DFT results

## intermetallic Ti3Mn2Ru (space group No. 123)
r²SCAN results
average atomic basin volume of titanium from Bader analysis: 10.1 Å^3
average atomic basin volume of manganese from Bader analysis: 16.9 Å^3
average atomic basin volume of ruthenium from Bader analysis: 20.1 Å^3

## ZrBaGe3O9 (space group No. 188)
r²SCAN results
average atomic basin volume of barium from Bader analysis: 27.5 Å^3
average atomic basin volume of zirconium from Bader analysis: 10.0 Å^3
average atomic basin volume of germanium from Bader analysis: 8.0 Å^3
average atomic basin volume of oxygen from Bader analysis: 16.8 Å^3

## intermetallic V2Ru3Pt (space group No. 141)
r²SCAN results
average atomic basin volume of vanadium from Bader analysis: 9.5 Å^3
average atomic basin volume of ruthenium from Bader analysis: 15.5 Å^3
average atomic basin volume of platinum from Bader analysis: 16.8 Å^3

## C10H11Cl2NO2 (space group No. 7)
r2SCAN+rVV10 results
average atomic basin volume of carbon from Bader analysis: 9.2 Å^3
average atomic basin volume of hydrogen from Bader analysis: 5.9 Å^3
average atomic basin volume of oxygen from Bader analysis: 16.2 Å^3
average atomic basin volume of nitrogen from Bader analysis: 6.6 Å^3
average atomic basin volume of chlorine from Bader analysis: 30.5 Å^3

## barium indium germanide Ba2In3Ge (space group No. 25)
r²SCAN results
average atomic basin volume of barium from Bader analysis: 31.1 Å^3
average atomic basin volume of indium from Bader analysis: 35.5 Å^3
average atomic basin volume of germanium from Bader analysis: 34.7 Å^3

## intermetallic YPd4Au5 (space group No. 12)
r²SCAN results
average atomic basin volume of yttrium from Bader analysis: 13.5 Å^3
average atomic basin volume of palladium from Bader analysis: 16.4 Å^3
average atomic basin volume of gold from Bader analysis: 18.9 Å^3

## Ag2CeLaO2Se2 (space group No. 99)
r²SCAN results
average atomic basin volume of silver from Bader analysis: 19.1 Å^3
average atomic basin volume of lanthanum from Bader analysis: 19.7 Å^3
average atomic basin volume of cerium from Bader analysis: 19.2 Å^3
average atomic basin volume of oxygen from Bader analysis: 13.1 Å^3
average atomic basin volume of selenium from Bader analysis: 27.8 Å^3

## Zr4BTe4 (space group C2/m)
r²SCAN results
average atomic basin volume of zirconium from Bader analysis: 15.2 Å^3
average atomic basin volume of boron from Bader analysis: 19.1 Å^3
average atomic basin volume of tellurium from Bader analysis: 35.6 Å^3

## intermetallic CaPd6Ag6 (space group No. 71)
r²SCAN results
average atomic basin volume of calcium from Bader analysis: 14.2 Å^3
average atomic basin volume of palladium from Bader analysis: 17.6 Å^3
average atomic basin volume of silver from Bader analysis: 18.0 Å^3

## Sr2IrPd3Sn4 (space group P-4m2)
r²SCAN results
average atomic basin volume of strontium from Bader analysis: 19.3 Å^3
average atomic basin volume of iridium from Bader analysis: 26.3 Å^3
average atomic basin volume of palladium from Bader analysis: 23.8 Å^3
average atomic basin volume of tin from Bader analysis: 23.2 Å^3

## intermetallic SrCa2Ga2Al2 (space group No. 166)
r²SCAN results
average atomic basin volume of strontium from Bader analysis: 21.9 Å^3
average atomic basin volume of calcium from Bader analysis: 16.8 Å^3
average atomic basin volume of gallium from Bader analysis: 39.1 Å^3
average atomic basin volume of aluminum from Bader analysis: 24.2 Å^3

## intermetallic LaRhSn2 (space group No. 63)
r²SCAN results
average atomic basin volume of lanthanum from Bader analysis: 24.2 Å^3
average atomic basin volume of rhodium from Bader analysis: 22.9 Å^3
average atomic basin volume of tin from Bader analysis: 26.3 Å^3